Simulation summary

Within DFT (r2SCAN), Re substituting for Cd in CdTe (charge +1, atom: Te with 1 Re at 2.60 Å and 3 Cd at 2.93 Å, 2.6 Å from the defect) is found to have a ground-state Bader charge of Te of -0.44 e and a Bader charge difference Δq of Te (defective minus pristine crystal) of 0.16 e.